Calculated properties

At the rev-vdW-DF2 level, H atom transfer from adsorbed CH2CNH to the Al-terminated NiAl(100) surface, leaving CH2CN* (remark: not checked against measurements) shows a reaction energy relative to isolated adsorbed species, without coadsorbate interactions of -0.22 eV.

According to PBEsol, Zr-site Co at an ⟨a⟩ edge dislocation of the prismatic slip system in Zr (space group P6_3/mmc) (Burgers vector b = 1/3⟨11-20⟩, dislocation line ∥ [0001], glide plane (1-100), defect spacing along the line 10.2 Å) has a dNN(Co) at the dislocation core of 2.50 Å, a Löwdin Q(Co), core site of 0.32 e, a distance r from the core center, most stable site of 1.7 Å and a Voronoi excess volume of its most favourable core site before segregation of -4.2 %.

At the HSE06 level, vanadium substituting for La in hexagonal La2O3 (charge +1, spin 1/2, about Cs symmetry, nucleus: O with 1 V at 1.83 Å and 3 La at 2.41 Å, 1.83 Å from the atom with the most spin) shows an isotropic ¹⁷O HFCC of -0.03 MHz, an axial component of the ¹⁷O hyperfine tensor, (A∥ − A_iso)/2 of -9.07 MHz, a ¹⁷O quadrupolar coupling constant CQ of -2.63 MHz, an EFG asymmetry (Vxx − Vyy)/Vzz of 0.80, a spin density integrated over the atom's Voronoi cell of 0.034 electrons and a p-orbital spin population in the atom's PAW sphere of 0.020 electrons.

At the r2SCAN level, the (H_{i} + H_{i}) complex in ordered Hf0.5Zr0.5O2 (space group Pc) (polar orthorhombic phase, Hf and Zr in alternate (001) planes, charge -2, C1 symmetry, local vibrational mode: the 4th highest of 6) shows a proportion of the vibrational mode's kinetic energy carried by the defect H with the smaller separation from its closest Zr of 0.94, a modal KE fraction on the defect H with the larger d_min(H–Zr) of 0.02 and a fraction of the mode's kinetic energy on one O atom 2.17 Å from the defect H atom of 0.02.

According to r2SCAN+rVV10, Re on Mo's site beside O on Se's site in free-standing monolayer 2H-MoSe2 (remark: not checked against measurements) has a pairing energy for neutral defects (positive means attraction) of -0.08 eV.

According to LAK on r2SCAN geometries, an O atom (bonded to 3 In; 2.68 Å from the defect) at interstitial H (charge -1; as H on metal; nearest metals In at 1.8 Å, In at 1.9 Å, In at 2.1 Å, Zn at 3.1 Å and In at 3.4 Å) in amorphous In-Zn-O with In:Zn = 5:1 (remark: such values missed their lab check; a learned potential made the glass; the structure isn't a minimum in HSE06; usually not the lowest form at this charge) has a ¹⁷O NMR quadrupolar coupling parameter C_Q of 4.90 MHz.

According to PBEsol + Kubo-Greenwood, the amorphous phase of Co50W50 (melt-quench structure, initially aligned spins, no thermal disorder) (remark: this method missed its lab check on glasses; a learned potential made the glass) has a residual resistivity of the spin channel parallel to the starting moments of 250 μΩ cm and a spin-channel residual resistivity, antiparallel to the starting moments of 250 μΩ cm.

According to binary-encounter-Bethe (BEB) theory on Hartree-Fock orbitals with an ωB97M-V threshold, gaseous MgH(NEt2) (name: (diethylamido)hydridomagnesium) (remark: not checked against measurements) has a Maxwellian EII rate coefficient at kT_e = 2 eV of 8.4e-16 m³/s, a Maxwellian EII rate coefficient at kT_e = 3 eV of 4.9e-15 m³/s, a Maxwellian EII rate coefficient at kT_e = 5 eV of 2.6e-14 m³/s and a Maxwellian EII rate coefficient at kT_e = 10 eV of 1.2e-13 m³/s.

According to r2SCAN+rVV10, the reaction N-H* + MgCp2 → N-Mg(C5H5)* + CpH (first ligand exchange) on α-cristobalite SiO2(101) with 4.9 NH2 per nm² (1.63 nm² cell) (remark: the surface is metastable, as it has a lower form) has a zero-point energy correction to the activation barrier from the adsorbed state of -0.12 eV, a ΔZPE‡ relative to the separated reactants of -0.08 eV and a ZPE contribution to ΔE_rxn (separated products relative to separated reactants) of -0.02 eV.

At the r2SCAN+rVV10 level, the etch step (*Ge)GeH2F + HCl(g) → *GeH + GeH2ClF(g) (HCl breaking the last Ge-Ge back bond) on Ge(111) with a monolayer of H (one on each outermost Ge atom) (simulation cell of 1.25 nm²) (remark: not checked against measurements) shows a binding energy of the reactant to the surface (negative if bound) of -0.32 eV, a ΔE (separated reactants → separated products) of -0.14 eV, a ΔE_rxn from isolated reactants to adsorbed products (before desorption) of -0.35 eV and a desorption energy of the gas-phase product of 0.21 eV.

According to HSE06 on r2SCAN geometries, an H atom (neighbours In at 1.87 Å (which has 5 O), In at 1.92 Å (5 O); nearest O at 2.31 and 2.58 Å) at an O vacancy with one H 3.2 Å away (charge 0; as H on metal; the missing O was bonded to 4 In; the metals nearest to the vacant site are In at 1.9 Å, In at 2.0 Å, In at 2.4 Å, In at 3.8 Å and In at 3.8 Å) in amorphous In-Ga-O with In:Ga = 3:1 (remark: not checked against measurements; a learned potential made the glass; it may ionize in a larger cell; this form is never the stable one in HSE06) has an A_iso(¹H) of 20 MHz, a smallest-magnitude principal value of the ¹H hyperfine tensor of 18.7 MHz, an intermediate-magnitude principal value of the ¹H hyperfine tensor of 19.1 MHz and a ¹H A-tensor principal value (largest by absolute value) of 22.2 MHz.

At the HSE06 on r2SCAN geometries level, an O atom (bonded to 2 Ga and 1 Zn at 1.82 to 1.96 Å) in amorphous oxide with a metal composition of In:Ga:Zn = 3:2:1 (pristine structure from quench run 6) (remark: such values missed their lab check; a learned potential made the glass) shows a ¹⁷O NMR quadrupolar coupling parameter C_Q of 5.14 MHz.